Simulation summary

## (101)-oriented RbCo2Se2 surface [I4/mmm], film thickness 11.0 Å
HISS results
net magnetization: 1.00 μB/atom